Task: estimate the r2SCAN+rVV10 result for C5H11CuNO7S (P2_1).
Answer: magnetic moment 0.00 μB/atom